## V_O–H complex near the m-HfO2(001)/a-SiO2 interface, within monoclinic HfO2, 0.2 Å away from interface no. 1
HSE results
remark: one site in one model; not checked against measurements
binding energy (positive if bound) relative to interstitial H 3.2 Å into the amorphous SiO2 (Fermi level at the CBM of monoclinic HfO2): 0.98 eV